Calculations on trigonal NaMgAgF₆ (P312) (with the lattice vectors of NaMgCuF₆) with DFT-PBEsol (remark: doubtful: a missing or small moment may come from starting with too little spin, or none) yield an electronic density of states near the Fermi level (within about 0.2 eV) of 1.137 states/eV per atom.